Q: What does HSEsol give for CaH2PbO2Br2(010) surface (space group Cm) (5.8-Å-thick slab)?
A: The theoretical band gap is 4.14 eV.

Q: What does DFT-r2SCAN give for a free-standing 2D crystal of Ta2Mo3S5Se5 (space group Cm) (1L)?
A: The theoretical band gap is 0.00 eV.

Task: estimate the EV93 result for ordered Sn0.25Ge0.75(110) surface (space group Pmm2) (film thickness: 10.6 Å, termination: H).
Answer: theoretical band gap 1.17 eV

Task: estimate the DFT-PBEsol result for the (001) surface of Co5Ga6 (space group Immm) (12.0 Å film).
Answer: theoretical band gap 0.00 eV

Q: What does DFT-HSE06 give for Y3Cu2Zn4(110) surface (space group C2/m) (7.9-Å-thick slab)?
A: The theoretical band gap is 0.00 eV.

Q: What does DFT-PBEsol give for MgO(11-20) surface (space group P63mc) (4.9-Å-thick slab)?
A: The theoretical band gap is 2.69 eV.
Measurements on bulk MgO (Fm-3m) find a band gap of 7.83 eV.

Q: What does rMS-RPBEl give for Zr5ScSn2 (space group I4/mmm)?
A: The theoretical band gap is 0.00 eV.

Q: What does DFT-PBEsol give for the (100) surface of PdAu4In (space group C2/m) (13.0 Å film)?
A: The theoretical band gap is 0.00 eV.

Q: What does DFT-HSE06 give for AuGaTe3(010) surface (space group P-1) (6.4-Å-thick slab)?
A: The theoretical band gap is 0.71 eV.

Q: What does DFT-HSE06 give for Pd2Au3Sn2(100) surface (space group C2/m) (4.6-Å-thick slab)?
A: The theoretical band gap is 0.00 eV.

Task: estimate the HSE06+D3(BJ) result for MoW3ReS9Te (space group Cm) (remark: doubtful).
Answer: theoretical band gap 0.27 eV

Task: estimate the DFT-PBEsol result for Ir4Cd3Si (space group Fmmm).
Answer: theoretical band gap 0.00 eV

Task: estimate the HSE06+D3(BJ) result for ordered GaSe0.375S0.625 (space group Cm).
Answer: theoretical band gap 2.20 eV

Task: estimate the HSE12s result for the (001) surface of HgPb2Br4 (space group C2/m) (14.4 Å film).
Answer: theoretical band gap 2.77 eV

Task: estimate the DFT-HSE06 result for ScHfIrPd(110) surface (space group F-43m) (6.9-Å-thick slab).
Answer: theoretical band gap 0.00 eV

Task: estimate the HSEsol result for the (100) surface of NbMo (space group P4/nmm) (9.0 Å film).
Answer: theoretical band gap 0.00 eV